r2SCAN on HSE06 geometries run on zircon-type ZrSiO4, F_{O}–Vac_{Si} complex, charge 0, spin 1/2, about Cs symmetry finished: net spin on all the F atoms = 0.00 electrons, net spin on all the O atoms = 1.02 electrons, net spin on all the Si atoms = 0.00 electrons, net spin on all the Zr atoms = -0.02 electrons
rev-vdW-DF2 run on reaction Rh(cod)(Cp)* + O* → Rh(cod)* + cyclo[CH(O)CHCHCHCH]* on Rh(211) precovered with 7.9 O per nm², 1.78 nm² cell, cod: 1,5-cyclooctadiene (remark: the barrier may be too high, as the path starts above the reactants' lowest state; the barrier may be too low, as DFT didn't follow the whole path; DFT didn't follow the whole path) finished: Rh-C distance in the transition state (breaking bond) = 2.21 Å, C-O distance in the transition state (forming bond) = 2.05 Å, magnitude of the transition state's imaginary frequency (rigid slab) = 321 cm-1, net Bader charge on the adsorbate in the transition state = -0.13 e, zero-point correction to the forward barrier = 0.00 eV